First-principles data

formula & space group & system & theory & computed max. energy gap near E$_{F}$ [eV] & computed HOMO-LUMO gap [eV] \\
\hline
InGa$_{5}$As$_{3}$Sb$_{3}$ & P1 & mercury-for-gallium substitution (Hg$_\text{Ga}$) (site 4 of 5), 1 in 20 & AM05 & 0.200 & 0.000 \\